Calculated properties

| Crystal | System | Theory | Remark | Result |
|---|---|---|---|---|
| amorphous ternary oxide containing gallium and zinc in a mole ratio of 1 to 1 | O atom (of those within 4 Å) whose 1s level changes most at an O vacancy (charge +2) | r²SCAN with half a core hole | such values missed their lab check; a learned potential made the glass; most sites include a lasting rearrangement of the glass | 1σ(E_centroid) for O K-edge XAS over 36 sites 0.20 eV; centroid of the O K-edge X-ray absorption spectrum from 528 to 548 eV, broadened by 1 eV, aligned to the experimental peak of ZnO and averaged over the 12 O sites coordinated by 2 Ga and 1 Zn 539.07 eV; centroid of the O K-edge X-ray absorption spectrum from 528 to 548 eV, broadened by 1 eV, aligned to the experimental peak of ZnO and averaged over the 3 O sites coordinated by 2 Ga and 2 Zn 538.86 eV; centroid of the O K-edge X-ray absorption spectrum between 528 and 548 eV, broadened by 1 eV, aligned to the experimental peak of ZnO and averaged over the 5 sites where O is coordinated by 3 Ga 538.96 eV; centroid of the O K-edge X-ray absorption spectrum from 528 to 548 eV, broadened by 1 eV, aligned to the experimental peak of ZnO and averaged over the 5 O sites coordinated by 3 Ga and 1 Zn 539.16 eV; centroid of the O K-edge X-ray absorption spectrum from 528 to 548 eV, broadened by 1 eV, aligned to the experimental peak of ZnO and averaged over the 7 O sites coordinated by 1 Ga and 2 Zn 539.02 eV |
| amorphous In-Ga-Zn oxide (In:Ga:Zn = 1:1:2) | random O atom, defect-free | r²SCAN with half a core hole | such values missed their lab check; a learned potential made the glass | 1σ(E_centroid) for O K-edge XAS over 64 sites 0.27 eV; centroid of the O K-edge X-ray absorption spectrum from 528 to 548 eV, broadened by 1 eV, aligned to the experimental peak of ZnO and averaged over the 5 O sites coordinated by 2 Ga and 1 Zn 539.13 eV; centroid of the O K-edge X-ray absorption spectrum from 528 to 548 eV, broadened by 1 eV, aligned to the experimental peak of ZnO and averaged over the 3 O sites coordinated by 1 Ga and 3 Zn 539.22 eV; E_centroid (O K-edge XAS, 528–548 eV, 1 eV broadening, calibrated to expt. ZnO peak, avg. of the 5 sites bonded to 2 In + 1 Ga + 1 Zn) 538.86 eV; centroid of the O K-edge X-ray absorption spectrum from 528 to 548 eV, broadened by 1 eV, aligned to the experimental peak of ZnO and averaged over the 6 O sites coordinated by 2 In and 2 Zn 538.71 eV |